{"formula": "GaZn2AgSe2S2", "sg": "No. 8", "xc": "r2SCAN's bands fitted to HSE06's (with spin-orbit coupling)", "electronic band gap used (HSE06 hybrid functional, spin-orbit effects included) [eV]": 1.45}
{"formula": "1:2 ordered perovskite barium calcium niobate", "xc": "r2SCANh", "calculated minimum direct band gap [eV]": 4.30, "calculated Eg (with SOC) [eV]": 4.16, "density [g/cm³]": 5.91, "formation energy with respect to competing phases [meV atom⁻¹]": -59}
{"formula": "schafarzikite-type NiSb2O4", "xc": "Boltzmann equation in r2SCAN+U", "off-diagonal share of the phonon thermal conductivity at 300 K in an r2SCAN+U BTE calculation [%]": 10.00, "mean relative phonon linewidth at 300 K (r2SCAN+U) [%]": 2.0}
{"formula": "wurtzite-stannite CdCu2SiSe4", "xc": "r²SCAN", "density [g/cm³]": 5.40, "formation energy with respect to competing phases [meV atom⁻¹]": -3, "atomisation energy per atom [eV per atom]": 3.43}